Crystal, Symmetry, System, Theory, Remark, CBM effective mass [m_e]
ZrAsBr, P3m1, -, r2SCAN, -, 0.87
YInAlGaO6, R3, -, PBE, -, 0.34
In2Ga2MgCdO8, Cm, -, PBEsol, -, 0.20
sulvanite (Cu3VS4), -, -, BLYP, doubtful, 1.98
potassium tetrachloropalladate, P4/mmm, -, PBEsol, -, 0.99
WS2, P63/mmc, "sheet, 2 layers", LDA, -, 0.59
In5P3As2, I-4m2, -, PBE+D3(BJ), doubtful: the gap is so narrow that the bands may be inverted, 0.02
WMoO4, Cm, -, PBE+D3(BJ), doubtful, 0.65
SnSSe, C2/m, -, PBE+D3(BJ), doubtful, 0.32
Hf2SnGeSi2N8, Pm, -, PBEsol, -, 0.36
SrCaPCl, P4/mmm, -, r2SCAN, -, 0.25
WMo2S3Se3, Cm, -, PBE, doubtful, 0.63
2H-tin(IV) sulfide, P-3m1, "two-dimensional crystal, 5 layers", PBE+D3(BJ), -, 0.38
Hf2TiSnS8, Cm, "two-dimensional crystal, 2 layers", LDA, -, 0.32
Ge2AsP, Cm, -, r2SCAN+D3(BJ), doubtful, 0.13
HfSn2S5Se, Cm, -, rev-vdW-DF2, -, 0.60